{"compound": "clean (100) surface of TiN", "system": "reaction [C4H9S]* + RuCpEt(CO)2 → [C4H9S]Ru(C5H5)Et(CO)* + CO (RuCpEt(CO)2 = dicarbonyl(cyclopentadienyl)(ethyl)ruthenium) at a full inhibitor layer of butanethiol (bound by BuSH → C4H9S* + ½ H2; 5.6 per nm²), less one molecule per cell,, in-plane cell area 1.78 nm², pressure of the gas 10 Pa", "method": "transition-state theory on r2SCAN+rVV10", "remark": "not checked against measurements; a higher saddle may lie on the way; from a constrained structure, not a true saddle; the reference layer relaxed to a lower form; with estimated vibrations", "decadic logarithm of the reaction probability per incident molecule at 250 °C": -33.6}
{"compound": "bare amorphous Al2O3 surface", "system": "reaction Hf(OtBu)4 → Hf(OtBu)3* + OtBu* (Hf(OtBu)4 = tetrakis(tert-butoxo)hafnium), in-plane cell area 1.11 nm², pressure of the gas 10 Pa", "method": "transition-state theory on HSE06-D3(BJ)//r2SCAN+rVV10", "remark": "r2SCAN+rVV10 missed its lab check on sticking probabilities; an upper limit; no saddle was found; one patch of a glass that a learned potential made", "decadic logarithm of the reaction probability per incident molecule at 250 °C": 0.0}
{"compound": "amorphous SiO2 surface with an OH density of 4.1 nm⁻²", "system": "reaction [C4H9O3P]H* + Ru(EtCp)(dmpd) → [C4H9O3P]Ru(EtCp)* + Hdmpd (Ru(EtCp)(dmpd) = (2,4-dimethylpentadienyl)(ethylcyclopentadienyl)ruthenium) at a full inhibitor layer of butylphosphonic acid (bound by BuPO3H2 + OH* → PC4H10O3* + H2O; 3.4 per nm²), in-plane cell area 1.45 nm², pressure of the gas 10 Pa", "method": "transition-state theory on HSE06-D3(BJ)//r2SCAN+rVV10", "remark": "not checked against measurements; a higher saddle may lie on the way; an unconfirmed saddle; one patch of a glass that a learned potential made; the slab has a lower form; with estimated vibrations", "decadic logarithm of the reaction probability per incident molecule at 250 °C": -14.3}
{"compound": "Ru(0001) (clean surface)", "system": "reaction [C2H5O]* + Ru(PhEt)(Et-chd) → [C2H5O]Ru(PhEt)* + Et-chd (Ru(PhEt)(Et-chd) = (1-ethyl-1,4-cyclohexadiene)(ethylbenzene)ruthenium) at a full inhibitor layer of ethanol (bound by EtOH → C2H5O* + ½ H2; 5.7 per nm²), in-plane cell area 1.57 nm², pressure of the gas 10 Pa", "method": "transition-state theory on r2SCAN+rVV10", "remark": "not checked against measurements; from a constrained structure, not a true saddle; the products lie above the transition state; with estimated vibrations", "decadic logarithm of the reaction probability per incident molecule at 250 °C": -23.1}
{"compound": "(2×1) oxygen-covered Mo(110) surface (½ ML in threefold sites)", "system": "reaction MoCl5 → MoCl4* + Cl* at a full inhibitor layer of (dimethylamino)trimethylsilane (bound by SiMe3(NMe2) → SiC3H9* + C2H6N*; 1.1 per nm²), less one molecule per cell,, in-plane cell area 1.82 nm², pressure of the gas 10 Pa", "method": "transition-state theory on r2SCAN+rVV10", "remark": "not checked against measurements; an upper limit; with estimated vibrations", "decadic logarithm of the reaction probability per incident molecule at 400 °C": 0.0}
{"compound": "bare W(110)", "system": "reaction [C4H10O3P]H* + MoF6 → [C4H10O3P]MoF5* + HF at a full inhibitor layer of butylphosphonic acid (bound by BuPO3H2 → PC4H10O3* + ½ H2; 5.4 per nm²), 1.48 nm² cell, gas at 10 Pa", "method": "transition-state theory on optB88-vdW//r2SCAN+rVV10", "remark": "not checked against measurements; an unconfirmed saddle; each molecule is taken to wait as the bound ion; its electronic state is in doubt; with estimated vibrations", "decadic logarithm of the reaction probability per incident molecule at 400 °C": 0.0}
{"compound": "amorphous Si3N4 with 4.3 NH2 and 4.3 NH per nm²", "system": "reaction N-H* + SiCl4 → N-SiCl3* + HCl, 1.16 nm² cell, gas at 10 Pa", "method": "transition-state theory on ωB97M-V//r2SCAN+rVV10", "remark": "r2SCAN+rVV10 missed its lab check on sticking probabilities; a lower path may exist; an adduct forms first, over the path's highest saddle; its edge-sharing tetrahedra may be unusually reactive; one patch of a glass that a learned potential made; the slab has a lower form", "decadic logarithm of the reaction probability per incident molecule at 250 °C": -2.1}
{"compound": "bare amorphous HfO2 surface", "system": "reaction MoO2Cl2 → MoO2Cl* + Cl* at a full inhibitor layer of aniline (bound by aniline → C6H6N* + H*; 1.7 per nm²), less one molecule per cell,, in-plane cell area 1.19 nm², pressure of the gas 10 Pa", "method": "transition-state theory on optB88-vdW//r2SCAN+rVV10", "remark": "not checked against measurements; an upper limit; one patch of a glass that a learned potential made; the reference layer relaxed to a lower form; with estimated vibrations", "decadic logarithm of the reaction probability per incident molecule at 400 °C": 0.0}
{"compound": "bare Cu(111)", "system": "reaction [C6H6N]* + Cu(hfac)2 → hfac* + [C6H6N]Cu(hfac) (Cu(hfac)2 = bis(hexafluoroacetylacetonato)copper) at a full inhibitor layer of aniline (bound by aniline → C6H6N* + ½ H2; 5.4 per nm²), less one molecule per cell,, 1.48 nm² cell, gas at 10 Pa", "method": "transition-state theory on rev-vdW-DF2//r2SCAN+rVV10", "remark": "not checked against measurements; a surface atom is drawn up, over an unknown barrier; no saddle was found; the products lie above the transition state; with estimated vibrations", "decadic logarithm of the reaction probability per incident molecule at 250 °C": -20.4}
{"compound": "(2×1)-reconstructed Si(100) with each dimer capped by one NH2 and one H (NH2 groups all on the same side of the row)", "system": "reaction N-H* + MoCl5 → N-MoCl4* + HCl, in-plane cell area 1.18 nm², pressure of the gas 10 Pa", "method": "transition-state theory on rev-vdW-DF2//r2SCAN+rVV10", "remark": "this method missed its lab check on sticking probabilities; a higher saddle may lie on the way; the saddle covers only part of the step; the saddle may be that of another motion", "decadic logarithm of the reaction probability per incident molecule at 250 °C": 0.0}
{"compound": "bare cubic TaN(100), distorted", "system": "reaction C4H12NSi* + NH3 → C4H14N2Si + H* at a full inhibitor layer of bis(dimethylamino)dimethylsilane (bound by SiMe2(NMe2)2 → SiC4H12N* + C2H6N*; 1.3 per nm²), 1.54 nm² cell, gas at 10 Pa", "method": "transition-state theory on r2SCAN+rVV10", "remark": "this method missed its lab check on layers' densities and losses; from a constrained structure, not a true saddle; its electronic state is in doubt; the ideal slab's distortion is peculiar to this cell; with estimated vibrations", "decadic logarithm of the reaction probability per incident molecule at 250 °C": -18.8}